At the HSE06 on r2SCAN geometries level, an O atom (neighbours In at 2.17 Å (which has 5 O), In at 2.21 Å (5 O), In at 2.21 Å (5 O), In at 2.25 Å (6 O); 2.99 Å from the defect) at an O vacancy (charge +1; the missing O was bonded to 1 In, 1 Ga and 1 Zn; nearest metals Zn at 1.7 Å, Ga at 2.0 Å, In at 2.2 Å, Ga at 2.8 Å and Zn at 3.5 Å) in amorphous In-Ga-Zn oxide (In:Ga:Zn = 2:1:1) (remark: a learned potential made the glass; it may ionize in a larger cell; this form is never the stable one in HSE06) shows a N_s↑ − N_s↓ in the atom's PAW sphere of 0.004 electrons and a p-orbital spin population in the atom's PAW sphere of 0.038 electrons.